Compound, Space group, Case, Method, Remark, Result
α-cristobalite SiO2(101) with 4.9 single silanols per nm², -, "band of the skeletal bend at C bonded to three C and Hf (mixed with the skeletal bend at Hf bonded to six C and two O; skeletal bend at CH bonded to two C and Hf; the lower in wavenumber of 2 such; one mode per cell) at the reacting site after the step O-H* + Hf(MeCp)2Me(OMe) → O-Hf(MeCp)Me(OMe)* + MeCpH, 1.6 nm² cell", PBEsol, not checked against measurements; the product may have lower forms, IIR per cell (E ⊥ surface) 0.0 km/mol
cubic diamond (C), -, "magnesium–carbon defect pair (Mg_C–C_i), charge -1, spin 1/2, about Cs symmetry, nucleus: C with 4 C at 1.49 to 1.56 Å, 2.25 Å from the atom with the most spin, mean of 2 alike", r²SCAN on HSE06 geometries, in a test radical the isotropic part was over 25% off the all-electron value, ¹³C isotropic hyperfine parameter a_iso 36.0 MHz; anisotropic ¹³C HFC A_aniso (A∥ = A_iso + 2A_aniso) 3.79 MHz
Rh, Fm-3m, "randomly placed F atoms on Rh sites, 2.9 per 100 lattice sites", PBEsol, many defects may have changed form on relaxing, Fermi-level DOS per atom 1.2 states/(eV atom)
beta-Ga2O3, C2/m, "beryllium–carbon defect pair (BeGa–CO), charge 0, spin 1/2, on the Ga site with 4 O at a mean 1.84 Å and the O site with 3 Ga at a mean 1.87 Å, about C1 symmetry, nucleus: Ga with 3 O at 1.83 to 1.89 Å and 1 C at 1.96 Å, 1.96 Å from the atom with the most spin", HSE06, this charge is never the stable one; the isotropic part lacks core polarization, Fermi contact term for ⁶⁹Ga -43.2 MHz; axial hyperfine coupling constant b of ⁶⁹Ga (with A∥ = a + 2b) 10.9 MHz
(10-10) LaCl3, -, "reaction La* + 3 Cl* + 3 Hacnac(g) → La vacancy + La(acnac)3(g) + 3 HCl(g) (acnac = 4-iminopent-2-en-2-olate) at a top La atom (originally bonded to 8 Cl), 1.96 nm² surface cell", rev-vdW-DF2//r²SCAN+rVV10, r2SCAN+rVV10 missed its lab check on which materials etch, ΔE_rxn per atom removed (overall reaction) 4.84 eV
"SiH2I2 on the Si-terminated RhSi(011) surface (MnP type, axes b < a < c) with a precoverage of 8.2 I per nm²", -, surface cell area 1.58 nm², rev-vdW-DF2, -, intramolecular I–Si bond length of the adsorbed species 2.46 Å; intramolecular Si–H bond length of the adsorbed species 1.49 Å
reaction Al(CH3)(Cp)* → Al(Cp)* + CH3* on Al-terminated NiAl(100), -, -, harmonic transition-state theory on optB88-vdW//rev-vdW-DF2, "the same calculation in rev-vdW-DF2 missed its lab check on barriers; an adsorbate's ring lies on the surface, and has nearly left its metal; the saddle is mainly another motion than the bond's breaking", log10 k_fwd (s⁻¹) at 200 °C 5.3; log10 k_fwd (s⁻¹) at 300 °C 6.5; log10 k_fwd (s⁻¹) at 400 °C 7.3; base-10 logarithm of the per-site reverse rate constant in s⁻¹ at 300 °C and unit coverages 3.5
gaseous [MgBr2]2, -, name: magnesium dibromide dimer, binary-encounter-Bethe (BEB) theory on G0W0 levels//ωB97X-D3(BJ), not checked against measurements, "kiz (Maxwellian, Te = 2 eV) 6.8e-16 m³/s; kiz (Maxwellian, Te = 3 eV) 5.8e-15 m³/s; kiz (Maxwellian, Te = 5 eV) 3.7e-14 m³/s; kiz (Maxwellian, Te = 10 eV) 1.8e-13 m³/s"
HfZrO4, Pc, "hafnium-site scandium (ScHf), polar orthorhombic phase, Hf and Zr in alternate (001) planes, charge 0, spin 1/2, about C1 symmetry, nucleus: O with 2 Hf at 2.03 to 2.22 Å and 1 Zr at 2.16 Å, 2.58 Å from the atom with the most spin", r²SCAN on HSE06 geometries, "a lower, rearranged state exists; in a test radical the isotropic part was over 25% off the all-electron value", Fermi contact hyperfine coupling a_iso of ¹⁷O -19.0 MHz; A_dip(¹⁷O) (A∥ = A_iso + 2A_dip) -18.4 MHz
"cation–anion codoped Pca2₁ HfO2 (Sc on 6.25% of cation sites, H on 3.12% of anion sites)", -, "0 GPa, Hf30Sc2O62H2 quasirandom supercell, single configuration", HSE06, not checked against measurements, calculated band gap (counting any defect levels) 5.92 eV
reaction Ni(dmap)2* + H* → Ni(dmap)* + Hdmap* on Ni/Si-terminated NiSi(111), -, "Hdmap: 1-dimethylamino-2-propanol, dmap: 1-dimethylamino-2-propoxide", harmonic transition-state theory on r²SCAN+rVV10//rev-vdW-DF2, "the same calculation in rev-vdW-DF2 missed its lab check on barriers; the saddle is only one stage's, and another may be higher; the barrier may be far too high, as the path may not begin at the reactant's lowest pose; DFT didn't follow the whole path", "log10 of the forward rate coefficient in s⁻¹ per surface site at 200 °C, for unit coverages of the reactants -24.5; log10 of the forward rate coefficient in s⁻¹ per surface site at 300 °C, for unit coverages of the reactants -18.0; log10 of the forward rate coefficient in s⁻¹ per surface site at 400 °C, for unit coverages of the reactants -13.5"
zinc-blende InP, F-43m, "sulfur–hydrogen defect pair (S_P–H_i), charge 0, C3v symmetry, atom: the defect's H, with 1 In as neighbours", r2SCAN, the structure may be metastable in r2SCAN, highest single-atom vibrational wavenumber with all other atoms frozen 1331 cm^-1; second-highest vibrational wavenumber from the single-atom partial Hessian (all other atoms frozen) 697 cm^-1; single-atom vibrational frequency in the softest direction with all other atoms frozen 694 cm^-1
amorphous-phase GeS2, -, "one H2O molecule, energetically preferred site in one glass model, centered 1.95 Å from the nearest atom of the unperturbed network, closest approach O–Ge at 1.94 Å, guest at rest", r²SCAN+rVV10, a learned potential made the glass; bonds of the glass change, atoms-in-molecules (AIM) net molecular charge -0.01 e; length of the molecule's longest bond 1.019 Å; max. glass-atom displacement 1.08 Å; distortion energy of the glass matrix 0.80 eV; residual strain energy after gas removal 0.42 eV
tetragonal SrTiO3, I4/mcm, "Al on Ti's site next to a vacancy of O, charge +2, spin 1/2, on the O site with 4 Sr and 2 Ti at a mean 2.49 Å, about C1 symmetry, nucleus: Sr with 11 O at 2.63 to 2.88 Å, 2.78 Å from the atom with the most spin, mean of 2 alike", PBEsol on HSE06 geometries, some of the distortion may be the host's own; the isotropic part lacks core polarization, a_iso(⁸⁷Sr) 1.10 MHz; ⁸⁷Sr anisotropic hyperfine coupling b (A∥ = a + 2b) -0.25 MHz
polar o-phase (Pca21) Hf0.5Zr0.5O2 (111) layer between two grounded Ir (111) contacts, -, "6 cation planes thick, ordered alloy, fcc Ir strained to fit the film, abrupt single-domain model, polarization counted from cubic fluorite, with 1/2 O added for each outermost cation at its top interface", PBEsol on r²SCAN+rVV10 geometries, not checked against measurements, ferroelectric modulation of the two-interface mean electron barrier (P↑ minus P↓) -0.17 eV; ΔE (Pup state minus P_down state) -0.54 J m⁻²
bare wurtzite ZnO(10-10), -, "ordered monolayer of the phosphonic acid C10H6F17O3P (R-PO(OH)2 → RPO3H* + H*, R = 1H,1H,2H,2H-perfluorodecyl, H* on a surface anion), 1.99 molecules per nm², 1 per cell", optB88-vdW on rev-vdW-DF2 geometries, this kind of calculation missed its lab check; such changes were mostly too negative, "work function shift relative to the uncoated surface, from the vacuum potential step in the absence of band bending 0.47 eV"
bare Mo(110) surface, -, "band of the skeletal bend at C bonded to two C, Mo and N (mixed with the symmetric Mo-N stretch of NH bonded to C and two Mo; the 3rd highest in wavenumber of 3 such; one mode per cell) at the reacting site after the step aniline → NHPh* + H* (aniline dissociates at a bond to H), cell area 1.1 nm²", PBEsol, not checked against measurements; the product may have lower forms, IIR per cell (E ⊥ surface) 0.5 km/mol
"WCl5 adsorbed on bare Si0.5Ge0.5(100), with buckled dimers (p(2×2))", -, "coverage 0.82 per nm², intact", r²SCAN+rVV10, "distant slab atoms move, so it may depend on the cell's size; one random arrangement of the alloy; at best metastable, as a reacted form is lower in r2SCAN+rVV10", adsorption-induced vacuum level shift 0.78 eV; modulus of the adsorbate's Hirshfeld-projected spin magnetic moment 1.86 μB
SiC, P63mc, "wurtzite phase, under pure shear stress on the (0001) plane in the [1-100] direction", r2SCAN, -, stored elastic energy under 21% shear deformation 220.3 meV per atom; stored elastic energy under 24.5% shear deformation 292.4 meV per atom; stored elastic energy under 28% shear deformation 371.0 meV per atom; stored elastic energy under 31.5% shear deformation 453.8 meV per atom; stored elastic energy under 33.2% shear deformation 495.5 meV per atom; stored elastic energy under 35% shear deformation 534.8 meV per atom
GaAlSb2, P-4m2, "antimony-site sulfur (SSb), ordered alloy, elemental reference states for all atomic chemical potentials", HSE06, not checked against measurements, formation energy ΔEf with the Fermi level at the center of the bandgap -0.34 eV; most stable charge state with the Fermi level at midgap 1 e; formation energy in the +1 charge state with the Fermi level at the valence band maximum -0.89 eV; formation energy in the 0 charge state with the Fermi level at the valence band maximum 0.17 eV
Ga7AlAs8, F-43m, "aluminum-site sodium (NaAl), ordered alloy, elemental reference states for all atomic chemical potentials", r²SCAN with HSE06 band edges, not checked against measurements, formation energy ΔEf with the Fermi level at the center of the bandgap 2.50 eV; most stable charge state with the Fermi level at midgap -2 e
amorphous Ga-Zn oxide (Ga:Zn = 2:1), -, "Ga atom (bonded to 4 O; 3.65 Å from the defect) at an O vacancy (charge +2; the missing O was bonded to 2 Ga and 2 Zn; nearest metals Ga at 2.1 Å, Ga at 2.3 Å, Zn at 2.4 Å, Zn at 2.7 Å and Ga at 3.6 Å)", r2SCAN, "not checked against measurements; a learned potential made the glass; without the cell's charged background, about 0.2 eV higher per unit of positive charge; with the core hole its sign may differ", "Ga 1s binding energy shift in the initial-state approximation, relative to the Ga mean in the pristine film 0.04 eV; defect-induced initial-state shift in the Ga 1s binding energy of the same atom 0.19 eV"
In-Zn-O in the amorphous phase (In:Zn at. ratio 1:3), -, "O atom (neighbours Zn at 1.98 Å (which has 4 O), Zn at 2.02 Å (4 O), In at 2.17 Å (5 O), In at 2.37 Å (6 O)), quenched, defect-free, sample ID 6", r²SCAN ΔSCF, not checked against measurements; a learned potential made the glass, O 1s BE shift vs. mean O BE of the defect-free film 0.31 eV
"acetylacetonate ligand loss from Al(C2H5)2(acac)* on Al-terminated Ni2Al3(10-11), leaving Al(C2H5)2* and acac* on the surface", -, acac: acetylacetonate, harmonic transition-state theory on optB88-vdW//rev-vdW-DF2, the same calculation in rev-vdW-DF2 missed its lab check on barriers; no saddle was found on the path, log10 k_fwd (s⁻¹) at 200 °C 2.5; log10 k_fwd (s⁻¹) at 300 °C 4.6; log10 k_fwd (s⁻¹) at 400 °C 6.1; base-10 logarithm of the per-site reverse rate constant in s⁻¹ at 300 °C and unit coverages 8.5; log₁₀ of the surface reaction probability per collision from the gas phase at 300 °C 0.0